First-principles data

Formula, Space group, Case, Functional, Remark, ΔE_sub [eV]
GaCuCl2I2, P1, "Se incorporated on the Cl sublattice (site 1 of 2), substitution level 1/12", PET-OMat-S (machine-learned potential), -, 1.8
Sn3Si5Ge8, P3m1, "B substituting for Si (site 1 of 5), 1 in 15", LDA, doubtful: it includes the strain energy of another functional's geometry, 1.1
Bi2SnBa2, Cc, "La incorporated on the Ba sublattice (7-fold site), substitution level 1/12", HSE06, -, 0.4
Al3GaIn2Sb6, P1, "Ge incorporated on the Al sublattice (site 1 of 2), substitution level 1/9", PBEsol, doubtful, 1.0